Computed values

At the PET-OMat level, Zr3UN4 [P2/c, #13] (temperature: 1600) shows a difference between the largest and the smallest expansion along the cell's axes, from 300 K to 1600 K, in dynamics under a universal potential of 0.5 10⁻⁶/K.

According to PET-MAD, OsZrSi [Pnma, #62] (temperature: 1600) has a difference between the largest and the smallest expansion along the cell's axes, from 300 K to 1600 K, in dynamics under a universal potential of 9.1 10⁻⁶/K.

According to PET-MAD, Mo3C2 [R-3c, #167] (temperature: 1600) has a difference between the largest and the smallest expansion along the cell's axes, from 300 K to 1600 K, in dynamics under a universal potential of 11.3 10⁻⁶/K.

According to PET-MAD, Zr4SiN2 [Cmcm, #63] (temperature: 1600) has a difference between the largest and the smallest expansion along the cell's axes, from 300 K to 1600 K, in dynamics under a universal potential of 2.1 10⁻⁶/K.

At the PET-MAD level, TiGe [Pnma, #62] (temperature: 1600) shows a difference between the largest and the smallest expansion along the cell's axes, from 300 K to 1600 K, in dynamics under a universal potential of 16.3 10⁻⁶/K.

According to PET-MAD, Ni4LaSi [Cmmm, #65] (temperature: 1600) has a difference between the largest and the smallest expansion along the cell's axes, from 300 K to 1600 K, in dynamics under a universal potential of 11.3 10⁻⁶/K.

According to PET-MAD, ZrSc8N6 [R-3, #148] (temperature: 1600) has a difference between the largest and the smallest expansion along the cell's axes, from 300 K to 1600 K, in dynamics under a universal potential of 2.5 10⁻⁶/K.

According to PET-OMat, CeScSi [I4/mmm] (temperature: 1600) has a difference between the largest and the smallest expansion along the cell's axes, from 300 K to 1600 K, in dynamics under a universal potential of 11.0 10⁻⁶/K.